Simulation summary

HSE06+D3(BJ) predicts that a W vacancy near the interface of amorphous HfO2 on monolayer WS2 (3.1 Å into the monolayer WS2 from interface 2, at a site bonded to 6 S) (remark: one site in one model; a metastable level; the carrier is trapped on other atoms nearby; this method missed its lab check) has a trap level E_t(0/-1) measured from E_V of the WS2 monolayer of 0.69 eV, an E_C − ε(0/-1) for monolayer WS2 of 1.38 eV, a thermodynamic transition level ε(0/-1) relative to the valence band maximum of amorphous HfO2 of 2.05 eV and a (0/-1) charge transition level below the CBM of amorphous HfO2 of 3.51 eV.